At the PBE level, orthorhombic Sr₃NbRu₂O₉ (space group Cmmm) ((001) plane strained biaxially by +2%) shows a maximum distance from O to its first-shell neighbors of 2.062 Å and a lattice strain Δd/d0 of the (001) planes of -1.342 %.

At the GFN1-xTB (tight binding) level, CuAu-ordered Ga₀.₅Al₀.₅As ((001) plane strained biaxially by +2%) (remark: without LO-TO splitting) shows a top zone-centre optical mode of 315 1/cm.